DFT results

Crystal & Symmetry & Case & Method & Remark & Result \\
\hline
amorphous In-Ga-Zn oxide (In:Ga:Zn = 4:2:3) & - & In atom (bonded to 6 O; 3.27 Å from the defect) at interstitial H (charge -1; as a hydroxyl; nearest metals Zn at 2.5 Å, In at 2.7 Å, In at 2.7 Å, In at 2.9 Å and Ga at 3.1 Å) & DFT-r2SCAN & not checked against measurements; a learned potential made the glass; it may ionize in a larger cell; metals trap two of the electrons, and in HSE06 such forms are almost never as stable as charge +1; without the cell's charged background, about 0.2 eV higher per unit of positive charge; with the core hole its sign may differ & initial-state ΔBE(In 1s) vs. the In mean in the defect-free film 0.11 eV; change in the atom's initial-state In 1s binding energy on introducing the defect 0.09 eV \\
single Cr atom on free-standing monolayer 1H-MoS$_2$ with one S of the top layer substituted by O & - & - & r2SCAN+rVV10 & this method missed its lab check; the path crosses beside the opening & penetration transition-state energy vs. free atom 1.71 eV; energy relative to bulk Cr at the transition state for passing through 5.45 eV; energy at the top of the pass-through path measured from the adatom state on the pristine monolayer 3.08 eV \\
a-SiO$_2$ functionalized with OH at 4.1 groups/nm² & - & O atom (in C3H9O3Si; bonded to C and Si; accepting an H bond from O) of the adsorbed product of the step O-H* + SiPh(OMe)3 → O-Si(OMe)3* + C6H6, adsorbate coverage of 0.69 per nm² & HSE06 ΔSCF on r2SCAN+rVV10 geometries & not checked against measurements; one small patch, and a learned potential made the glass; the surface is metastable, as it has a lower form; the product may have lower forms & core-level O 1s binding-energy shift (relative to O bonded to C and Si in gaseous SiPh(OMe)3) 0.72 eV \\
rutile tin dioxide & - & H$_\text{i}$-N$_\text{O}$ pair, q = +1, S = 1/2, approximate Cs symmetry & r2SCAN on HSE06 geometries & a lower, rearranged state exists & N↑ − N↓ summed over all H atoms 0.00 electrons; N↑ − N↓ summed over all N atoms 0.92 electrons; N↑ − N↓ summed over all O atoms 0.10 electrons; N↑ − N↓ summed over all Sn atoms -0.02 electrons \\
gaseous As(OMe)3 & - & name: trimethoxyarsine & CCSD(T)//ωB97X-D3(BJ) & not checked against measurements & VIE 9.72 eV; IE_ad 9.02 eV \\
vacancy-compensated Be-doped Pca2₁ Hf$_{0.5}$Zr$_{0.5}$O$_2$, Be on 3.12% of cation sites and vacancies on 1.56% of O sites & - & (001) thin film under 0% biaxial strain, one quasirandom Zr$_{16}$Hf$_{15}$BeO$_{63}$ supercell & r2SCAN+rVV10 & not checked against measurements & theoretical band gap (counting any defect levels) 4.3 eV \\
boron nitride & F$\bar{4}$3m & N$_\text{i}$, charge +1, spin 1, about D2d symmetry, nucleus: B with 4 N at 1.55 to 1.56 Å, 6.04 Å from the atom with the most spin, mean of 8 alike & DFT-HSE06 & in a test radical the isotropic part was over 25% off the all-electron value & principal ¹¹B hyperfine coupling constant of smallest magnitude 0.73 MHz; boron-11 HFC principal value (second largest in magnitude) 0.87 MHz; ¹¹B principal hyperfine component A$_{zz}$ (largest in magnitude) 1.02 MHz; core-polarization contribution to the ¹¹B isotropic hyperfine coupling constant -0.02 MHz \\
fragmentation of adsorbed Al(C$_2$H$_5$)$_3$F into Al(C$_2$H$_5$)$_2$F and C$_2$H$_5$ adspecies on Al-terminated Al$_3$Ti(110) & - & - & rev-vdW-DF2 & this method missed its lab check & activation barrier relative to the adsorbed reactant 0.38 eV \\
SiH$_4$ on amorphous Al$_2$O$_3$ with 7.2 OH/nm² & - & molecularly adsorbed at 0.90 per nm² & ωB97M-V//r2SCAN+rVV10 & not checked against measurements; one small patch, and a learned potential made the glass; the surface is metastable, as it has a lower form; a bond of the surface opens & E$_{ads}$ (negative for stable adsorption) -0.51 eV \\
reaction Ir(acac)(CO)* → Ir(acac)* + CO* on Ir(211) & - & acac: acetylacetonate & rev-vdW-DF2 & this method puts whole depositions too far uphill & reaction energy E$_{rxn}$, non-interacting separate adsorbates -0.35 eV \\
surface step CH$_3$NC(CH$_3$)O* + O* → CH$_3$C(O)NCH$_2$* + OH* on the (10$\bar{1}$5) face of ruthenium & - & - & RPBE//rev-vdW-DF2 & - & activation energy relative to the separately adsorbed reactants 2.11 eV \\
vacancy-compensated Sc-doped Pca2₁ HfO$_2$, Sc on 18.8% of cation sites and vacancies on 4.69% of O sites & - & σ = 0, Hf$_{26}$Sc$_6$O$_{61}$ SQS (one configuration), monodomain, direction 1 = longest axis, direction 3 = +P defined from the fluorite structure & r2SCAN+rVV10 & not checked against measurements; the polar phase is strongly distorted; a more distorted form of the stress-free polar phase is lower; functionals disagree widely & piezoelectric coefficient d$_{33}$ 1.8 pm/V; thin-film piezoelectric coefficient d33,f along c, substrate-clamped 1.85 pm/V \\
crystalline Si$_3$Ge (P-4m2) with 1.9×10²⁰ cm⁻³ of B impurities at 1.56% Ge-site occupancy & - & periodically doped ordered alloy, neutral impurities, r2SCAN cell parameters from before doping, excluding SOC & DFT-r2SCAN & not checked against measurements & dopant scattering strength for holes 0.08 eV from the band edge at scattering vector 0.40 Å⁻¹, as rms matrix element times cell volume 58 eV Å³ \\
an isolated pair of neutral P and Pt atoms & - & lowest electronic state found, spin-unrestricted & scalar-relativistic r2SCAN & - & mean-square total spin ⟨S²⟩ at a distance of 2 Å 0.76 \\
Al6Re & Cmcm & interstitial O & DFT-PBEsol & not checked against measurements & formation energy relative to the most stable O site in the extreme Al-rich limit, where a native defect has zero formation energy 0.00 eV; formation energy relative to the most stable O site in the extreme Re-rich limit, where a native defect has zero formation energy 0.00 eV; relative formation energy of O (most stable site = 0) at chemical potentials midway between the two limits 0.00 eV \\
CH2CCCHCHCHCC adsorbed on Al/Ir-terminated IrAl(110) & - & - & rev-vdW-DF2 & - & shortest adsorbate-to-substrate C–Ir bond distance 1.95 Å; shortest adsorbate-to-substrate C–Al bond distance 2.21 Å; longest C–C bond in the adsorbed species 1.46 Å \\
polar orthorhombic (Pca21) HfO$_2$ with Sc on 9.38% of the cation sites and P on 9.38% of the cation sites & - & σ = 0, Hf$_{26}$Sc$_3$P$_3$O$_{64}$ SQS (one configuration), monodomain, direction 1 = longest axis, direction 3 = +P defined from the fluorite structure & r2SCAN+rVV10 & functionals disagree widely & clamped-ion contribution to the piezoelectric constant e33 0.47 C/m2; ion-relaxation contribution to e33 -1.42 C/m2 \\
Al$_3$Y & P6$_3$/mmc & O$_\text{i}$ & PBEsol + defect scattering theory & not checked against measurements & direction-averaged residual resistivity per atomic percent in the dilute limit 37.4 μΩ cm per at.% \\
CoSi2 & Fm-3m & Re on Si's site & RPBE + defect scattering theory & not checked against measurements & dilute-limit defect resistivity per at.% 16.4 μΩ cm per at.% \\
amorphous Si3N4 with 4.3 NH2 and 4.3 NH per nm² & - & reaction C2F3O2* + H* → CF3COOH at a full inhibitor layer of CF3COOH (bound by CF3COOH + NH2* → C2O2F3* + NH3; 3.4 per nm²), 1.16 nm² cell & ωB97M-V//r2SCAN+rVV10 & r2SCAN+rVV10 missed its lab check on layers' densities and losses; its edge-sharing tetrahedra may be unusually reactive; one patch of a glass that a learned potential made; the slab has a lower form & energy of reaction to the separated products 3.96 eV \\
4H-silicon carbide & - & F$_\text{C}$, 4H polytype, charge 0, spin 1/2, on the quasi-cubic site of C, about Cs symmetry, nucleus: Si with 3 C at 1.83 to 1.85 Å, with the most spin & DFT-HSE06 & the isotropic part lacks core polarization & ²⁹Si A-tensor principal component of least magnitude -56.4 MHz; intermediate-magnitude principal value of the ²⁹Si hyperfine tensor -56.5 MHz; largest-magnitude principal value of the ²⁹Si hyperfine tensor -219 MHz \\
the 180° domain wall on (10-10) in wurtzite Zn0.917Be0.083O & - & the zigzag inversion boundary IDB*, one random arrangement of 216 sites & r2SCAN+rVV10 & not checked against measurements & domain wall energy 190 mJ/m²; mean E$_b$ for domain wall motion by one step, wall kept flat 253 mJ/m² \\
interstitial O$_2$ in amorphous InGaZnO_x (In:Ga:Zn = 10:1:1) & - & cavity-adjacent site, triplet η¹-O$_2$ on Zn when q = 0, r(Zn–O) = 2.32 Å, terminal O not metal-coordinated & DD-PBE0 & a learned potential made the glass; not checked against measurements, and a related check on crystals missed; one site in one model & (0/2-) defect level below the bottom of the conduction band 0.43 eV; (0/-) defect level below the bottom of the conduction band 0.62 eV; (-/2-) defect level below the bottom of the conduction band 0.24 eV \\
OH/H-terminated Si(100)-(2×1) (one of each per dimer, all OH on the same side of the dimer row) & - & MoO2Cl2 adsorbed on a full inhibitor layer of (dimethylamino)trimethylsilane (bound by SiMe3(NMe2) + H* → SiC3H9* + C2H7N; 3.4 per nm²), simulation cell cross-section 1.18 nm² & HSE06-D3(BJ)//r2SCAN+rVV10 & not checked against measurements & molecular ΔE$_{ads}$ (negative for binding) -0.41 eV \\
In$_2$O$_3$ in the Ia-3 structure with 1.56% substitution of In by Ga (4.8×10²⁰ cm⁻³) & - & neutral dopant in a periodic supercell, site coordinated by 6 O, undoped r2SCAN lattice parameters, site symmetry -3, without SOC & DFT-r2SCAN & not checked against measurements; another form is close in energy, and other methods may prefer it & ΔE$_V$ on doping (host-core aligned) 0.007 eV; Bloch character retained by the valence band edge 99 %; Ga character at the top of the valence band 0.1 %; host-core-aligned shift of the conduction band minimum (CBM) with doping -0.006 eV; unfolded spectral weight of the conduction band minimum 100 %; Ga character of the CBM 0.8 % \\
Hf$_{0.5}$Zr$_{0.5}$O$_2$:Ti (Pca2₁, Ti on 6.25% of cation sites) & - & (111) thin film under +2% biaxial strain, one quasirandom Hf$_{15}$Zr$_{15}$Ti$_2$O$_{64}$ supercell & r2SCAN+rVV10 & - & V per cation 34.03 Å^3; average anion off-centring along the polar direction, relative to the fluorite sites 0.246 Å; half the trace of the in-plane stress tensor (tensile positive) 5.6 GPa \\
an O vacancy with added 2 F near the interface of amorphous SiO2 on amorphous InGaZnO4 (model 2) & - & 3.2 Å into the amorphous InGaZnO4 from interface 1 & DFT-r2SCAN & one site in one model; a nearby site is lower; a lower state of another sort isn't counted; a lower structure may be missing; includes a wider rearrangement of the stack; not checked against measurements & E$_{bind}$(2 F) referenced to free atoms, positive for binding, at E$_F$ = E$_V$ of a-InGaZnO$_4$ 7.40 eV; energy required to remove 2 F as free atoms, with E$_F$ at the mid-gap of amorphous InGaZnO$_4$ 8.91 eV \\
gaseous CuCp(CO)⁻ & - & doublet, anion of: carbonyl(cyclopentadienyl)copper & ωB97X-D3(BJ) & the ion is at best metastable & minimum Cu–C distance between central atom and ligand 1.890 Å; longest center-to-ligand Cu–C distance 2.852 Å; C–Cu–Cp(centroid) angle 149 ° \\
gaseous Ru(O)H & - & name: hydridooxoruthenium & ωB97M-V//ωB97X-D3(BJ) & not checked against measurements; a ground state's spin is unsure & IE_ad 9.02 eV; adiabatic electron affinity (AEA) 1.38 eV; negative-ion vertical detachment energy 1.40 eV \\
amorphous-phase InGaZnO$_4$ & - & In atom (bonded to 5 O; 2.90 Å from the defect) at interstitial H (charge -1; as H on metal; nearest metals Ga at 1.6 Å, Zn at 1.7 Å, In at 2.9 Å, Zn at 3.0 Å and Zn at 3.5 Å) & LAK on r2SCAN geometries & such values missed their lab check, which had only other elements; a learned potential made the glass; usually not the lowest form at this charge; includes a lasting rearrangement of the glass & C_Q (e²qQ/h) of ¹¹⁵In 150 MHz \\
aqueous oxidation of the Si-Si bond of Si(SiH3)(PH2)(OH)-SiH3 (a cluster model of silicon with phosphorus) by H2O2 & - & multistep oxidation in 1 M etchant with 3 extra explicit solvent waters & r2SCAN-D4/SMD//B3LYP-D4 & this method missed its lab check & Gibbs free energy of the reactant complex relative to the separated reactants at 25 °C 19.8 kJ mol⁻¹; ΔG(separated reactants → TS1) for Si-O formation with 2 H transfers at 25 °C 96.9 kJ mol⁻¹; ΔG(INT) vs. separated reactants (adduct, 25 °C) 61.0 kJ mol⁻¹; Gibbs free energy of TS2 (Si–O bond formation, Si–Si and O–O bond cleavage, 2 H transfers) relative to the separated reactants at 25 °C 59.5 kJ mol⁻¹; Gibbs free energy change from the separated reactants to the product complex at 25 °C -502.0 kJ mol⁻¹ \\
BH$_2$OC(CF$_3$)(CHC(CF$_3$)(O))/Cu(111) & - & - & RPBE//rev-vdW-DF2 & the same calculation in rev-vdW-DF2 missed its lab check; some starts fell apart, so it may be short-lived & adsorption energy (negative values indicate binding) 1.78 eV; formation energy relative to BH$_3$(g), H$_2$O(g), CH$_4$(g), HF(g) and H$_2$(g) 11.82 eV \\